Cd₃BeTe₄ (I4̄2m)
functional: r2SCAN with spin-orbit coupling
energy separation between the valence-band maximum and the split-off band in r2SCAN: 0.855 eV
VBM spin splitting (r2SCAN): 0.000 meV
linear spin-splitting coefficient at the valence band maximum (r2SCAN): 0.03 eV Å
r2SCAN Rashba fraction of the VBM spin texture: 0.00 %
r2SCAN spin splitting at the conduction band minimum: 0.000 meV

Al2BiSb (I-42d)
functional: r2SCAN with spin-orbit coupling
energy separation between the valence-band maximum and the split-off band in r2SCAN: 1.405 eV
VBM spin splitting (r2SCAN): 0.000 meV
linear spin-splitting coefficient at the valence band maximum (r2SCAN): 0.03 eV Å
r2SCAN Rashba fraction of the VBM spin texture: 0.00 %
r2SCAN spin splitting at the conduction band minimum: 0.000 meV

ordered CdGeAs₀.₅P₁.₅ (C2)
functional: r2SCAN with spin-orbit coupling
energy separation between the valence-band maximum and the split-off band in r2SCAN: 0.144 eV
VBM spin splitting (r2SCAN): 0.000 meV
linear spin-splitting coefficient at the valence band maximum (r2SCAN): 0.26 eV Å
r2SCAN Rashba fraction of the VBM spin texture: 27 %
r²SCAN VB-edge uniaxial spin fraction: 82 %

ordered MgSn₀.₅Ge₀.₅P₂ (I4̄)
functional: r2SCAN with spin-orbit coupling
energy separation between the valence-band maximum and the split-off band in r2SCAN: 0.072 eV
VBM spin splitting (r2SCAN): 0.000 meV
linear spin-splitting coefficient at the valence band maximum (r2SCAN): 0.00 eV Å
r2SCAN Rashba fraction of the VBM spin texture: 0.00 %
r2SCAN spin splitting at the conduction band minimum: 12 meV

ZnBe₃Te₄ (I4̄2m)
functional: r2SCAN with spin-orbit coupling
energy separation between the valence-band maximum and the split-off band in r2SCAN: 0.909 eV
VBM spin splitting (r2SCAN): 0.000 meV
linear spin-splitting coefficient at the valence band maximum (r2SCAN): 0.01 eV Å
r2SCAN Rashba fraction of the VBM spin texture: 0.00 %
r2SCAN spin splitting at the conduction band minimum: 0.000 meV

ordered Cd₀.₅Zn₀.₅Te (I4̄2d)
functional: r2SCAN with spin-orbit coupling
energy separation between the valence-band maximum and the split-off band in r2SCAN: 0.849 eV
VBM spin splitting (r2SCAN): 0.000 meV
linear spin-splitting coefficient at the valence band maximum (r2SCAN): 0.07 eV Å
r2SCAN Rashba fraction of the VBM spin texture: 0.00 %
r²SCAN VB-edge uniaxial spin fraction: 50 %

ordered Mg₀.₂₅Hg₀.₇₅S (P4̄3m)
functional: r2SCAN with spin-orbit coupling
energy separation between the valence-band maximum and the split-off band in r2SCAN: 0.042 eV
VBM spin splitting (r2SCAN): 0.000 meV
linear spin-splitting coefficient at the valence band maximum (r2SCAN): 0.00 eV Å
r2SCAN Rashba fraction of the VBM spin texture: 0.00 %
r2SCAN spin splitting at the conduction band minimum: 0.000 meV

NaAsF₆ (sodium hexafluoroarsenate(V)) (Fm3̄m)
functional: r2SCAN with spin-orbit coupling
energy separation between the valence-band maximum and the split-off band in r2SCAN: 0.034 eV
VBM spin splitting (r2SCAN): 0.000 meV
linear spin-splitting coefficient at the valence band maximum (r2SCAN): 0.00 eV Å
r2SCAN Rashba fraction of the VBM spin texture: 0.00 %
r2SCAN spin splitting at the conduction band minimum: 0.000 meV

HgCd3Te4 (P-43m)
functional: r2SCAN with spin-orbit coupling
energy separation between the valence-band maximum and the split-off band in r2SCAN: 0.814 eV
VBM spin splitting (r2SCAN): 0.000 meV
r2SCAN spin splitting at the conduction band minimum: 0.000 meV
coefficient of the k-linear term in the conduction-band-edge spin splitting calculated with r2SCAN: 0.00 eV Å
r2SCAN Rashba fraction of the CBM spin texture: 0.00 %

rock-salt strontium monotelluride (Fm3̄m)
functional: r2SCAN with spin-orbit coupling
energy separation between the valence-band maximum and the split-off band in r2SCAN: 0.852 eV
VBM spin splitting (r2SCAN): 0.000 meV
linear spin-splitting coefficient at the valence band maximum (r2SCAN): 0.00 eV Å
r2SCAN Rashba fraction of the VBM spin texture: 0.00 %
r2SCAN spin splitting at the conduction band minimum: 0.000 meV

HgCd₂Se₃ (Cc)
functional: r2SCAN with spin-orbit coupling
energy separation between the valence-band maximum and the split-off band in r2SCAN: 0.306 eV
VBM spin splitting (r2SCAN): 0.000 meV
linear spin-splitting coefficient at the valence band maximum (r2SCAN): 0.09 eV Å
r2SCAN Rashba fraction of the VBM spin texture: 22 %
r²SCAN VB-edge uniaxial spin fraction: 90 %